Calculated properties

Formula & System & Method & Remark & Result \\
\hline
P4mm BaTiO3(001) ferroelectric capacitor with SrO-terminated SrRuO3(001) top and bottom electrodes in short circuit & 17 cation planes thick, ending in TiO2, cubic perovskite SrRuO3 strained to fit the film, abrupt single-domain model, planes counted from the interface that the polarization points away from & r2SCAN+rVV10 & not checked against measurements & layer-averaged cation Bader charge (cation layer 7) 2.30 e; layer-averaged cation Bader charge (cation layer 8) 1.56 e; layer-averaged cation Bader charge (cation layer 9) 2.30 e; layer-averaged cation Bader charge (cation layer 10) 1.56 e; layer-averaged cation Bader charge (cation layer 11) 2.30 e; layer-averaged cation Bader charge (cation layer 12) 1.56 e \\
gaseous NbCl5(CO) & name: carbonylpentachloroniobium & ωB97M-V without VV10//ωB97X-D3(BJ) & not checked against measurements & isotropic static electronic polarizability 20.0 Å^3 \\
overall reaction 4 IrCl(CO)3(g) + 14 SiH3Cl(g) → Ir4Si5(s) + 9 SiCl2(g) + 12 CO(g) + 21 H2(g) & - & RPBE//rev-vdW-DF2 & this method missed its lab check, putting depositions too far uphill & reaction energy without zero-point or thermal corrections 11.10 eV; ΔG_rxn (200 °C, each gas at 1 bar) -4.83 eV; ΔG_rxn (300 °C, each gas at 1 bar) -7.78 eV; ΔG_rxn (400 °C, each gas at 1 bar) -10.75 eV \\
amorphous In-Ga-Zn oxide (In:Ga:Zn = 3:1:2) & O atom (bonded to 3 In and 1 Zn; to 2 In and 1 Zn without the defect; 2.89 Å from the defect) at an O vacancy (charge +2; the missing O was bonded to 1 In and 3 Zn; nearest metals Zn at 2.2 Å, In at 2.3 Å, Zn at 2.5 Å, Zn at 2.5 Å and Zn at 3.4 Å) & LAK on r2SCAN geometries & such values missed their lab check; a learned potential made the glass & nuclear quadrupole coupling constant C_Q of ¹⁷O 3.42 MHz \\